ZrCuGa (Imm2), neutral Cu-on-Ga antisite, 24-atom cell | r2SCAN | avg. 1NN radial relaxation around the defect (+ outward, − inward) 0.004 Å | maximum host-atom displacement 0.101 Å
W2Ir9Pt (P4/mmm), neutral Ir-on-Pt antisite, 48-atom cell | r2SCAN | avg. 1NN radial relaxation around the defect (+ outward, − inward) -0.021 Å | maximum host-atom displacement 0.027 Å
MgZn7S5Se3 (P3m1), neutral Zn vacancy defect (Vac_Zn) (site 3 of 7), cell size N_atoms = 48 | r2SCAN | avg. 1NN radial relaxation around the defect (+ outward, − inward) -0.025 Å | maximum host-atom displacement 0.261 Å
W2TiMoTe8 (Pmm2), neutral Te vacancy defect (Vac_Te) (next to 2 Mo and 1 W), cell size N_atoms = 24 | r²SCAN+rVV10 | avg. 1NN radial relaxation around the defect (+ outward, − inward) -0.073 Å | maximum host-atom displacement 0.107 Å
Ni3Cu3Sn2 (Pmmm), neutral Sn antisite on the Ni site (Sn_Ni) (next to 4 Cu, 4 Ni and 4 Sn), cell size N_atoms = 32 | r2SCAN | avg. 1NN radial relaxation around the defect (+ outward, − inward) 0.076 Å | maximum host-atom displacement 0.200 Å
Mo4C3 (R3m), neutral Mo vacancy defect (Vac_Mo) (site 2 of 4), cell size N_atoms = 28 | r2SCAN | avg. 1NN radial relaxation around the defect (+ outward, − inward) -0.033 Å | maximum host-atom displacement 0.151 Å
TiTaMo2 (P4mm), neutral Ti-on-Mo antisite (8-fold site), 32-atom cell | r2SCAN | avg. 1NN radial relaxation around the defect (+ outward, − inward) 0.030 Å | maximum host-atom displacement 0.035 Å
MnIn2SnO6 (R3), neutral Mn vacancy defect (Vac_Mn), cell size N_atoms = 40 | PBEsol | avg. 1NN radial relaxation around the defect (+ outward, − inward) 0.100 Å | maximum host-atom displacement 0.170 Å
Pd3Au2In2 (R-3m), neutral In vacancy defect (Vac_In), cell size N_atoms = 28 | r2SCAN | avg. 1NN radial relaxation around the defect (+ outward, − inward) -0.137 Å | maximum host-atom displacement 1.197 Å
Rb2KTlBr4 (P2/m), neutral Rb vacancy (site 1 of 2), 32-atom cell | r2SCAN | avg. 1NN radial relaxation around the defect (+ outward, − inward) 0.254 Å | maximum host-atom displacement 0.344 Å
V2MnBr6 (C2/m), neutral Mn antisite on the vanadium site (Mn_V), cell size N_atoms = 27 | r²SCAN+rVV10 (remark: not the ground state) | avg. 1NN radial relaxation around the defect (+ outward, − inward) 0.038 Å | maximum host-atom displacement 0.039 Å
SrNbO3 (R-3c), neutral Nb vacancy defect (Vac_Nb), cell size N_atoms = 40 | r2SCAN | avg. 1NN radial relaxation around the defect (+ outward, − inward) 0.187 Å | maximum host-atom displacement 0.519 Å
MgTi3Co4 (R-3m), neutral Mg antisite on the Co site (Mg_Co) (next to 6 Co, 3 Mg and 5 Ti), cell size N_atoms = 32 | PBEsol | avg. 1NN radial relaxation around the defect (+ outward, − inward) 0.053 Å | maximum host-atom displacement 0.125 Å
Ga3Al3NAs5 (Pm), neutral Al-on-As antisite (site 1 of 5), 24-atom cell | r2SCAN | avg. 1NN radial relaxation around the defect (+ outward, − inward) 0.104 Å | maximum host-atom displacement 0.165 Å
Ca2RhPd (Fm-3m), neutral Ca antisite on the Pd site (Ca_Pd), cell size N_atoms = 32 | r2SCAN | avg. 1NN radial relaxation around the defect (+ outward, − inward) 0.166 Å | maximum host-atom displacement 0.166 Å
Ba2Sr3In5Sn (P-6m2), neutral In antisite on the Sr site (In_Sr) (5-fold site), cell size N_atoms = 33 | r2SCAN | avg. 1NN radial relaxation around the defect (+ outward, − inward) -0.153 Å | maximum host-atom displacement 0.278 Å
Sc3Ru4Si (P4/mmm), neutral Sc vacancy (14-fold site), 32-atom cell | r2SCAN | avg. 1NN radial relaxation around the defect (+ outward, − inward) -0.036 Å | maximum host-atom displacement 0.094 Å
Mg2Ga5 (I4/mmm), neutral Mg vacancy defect (Vac_Mg), cell size N_atoms = 28 | r2SCAN | avg. 1NN radial relaxation around the defect (+ outward, − inward) -0.071 Å | maximum host-atom displacement 0.154 Å
Ag2Cu3 (P42/m), neutral Ag antisite on the Cu site (Ag_Cu) (next to 6 Ag and 6 Cu), cell size N_atoms = 30 | r2SCAN | avg. 1NN radial relaxation around the defect (+ outward, − inward) 0.055 Å | maximum host-atom displacement 0.076 Å
Mo3Pt2Cu3 (P-4m2), neutral Mo antisite on the Cu site (Mo_Cu) (next to 4 Cu, 4 Mo and 4 Pt), cell size N_atoms = 32 | r2SCAN | avg. 1NN radial relaxation around the defect (+ outward, − inward) 0.018 Å | maximum host-atom displacement 0.059 Å
Ru2NiCu (P2/m), neutral Ni antisite on the Cu site (Ni_Cu), cell size N_atoms = 32 | r2SCAN | avg. 1NN radial relaxation around the defect (+ outward, − inward) -0.017 Å | maximum host-atom displacement 0.045 Å
Hf4SSe3Te4 (Pm), neutral Hf vacancy defect (Vac_Hf) (site 2 of 4), cell size N_atoms = 24 | rVV10 (remark: doubtful: the cell, or its vacuum, may be too small for this result) | avg. 1NN radial relaxation around the defect (+ outward, − inward) 0.048 Å | maximum host-atom displacement 0.631 Å
BaGa3Si (I4mm), neutral Si antisite on the Ga site (Si_Ga) (4-fold site), cell size N_atoms = 45 | r2SCAN | avg. 1NN radial relaxation around the defect (+ outward, − inward) -0.053 Å | maximum host-atom displacement 0.061 Å
Pb2CdSnS4 (Pmm2), neutral Sn-on-Cd antisite, 32-atom cell | r2SCAN | avg. 1NN radial relaxation around the defect (+ outward, − inward) 0.091 Å | maximum host-atom displacement 0.113 Å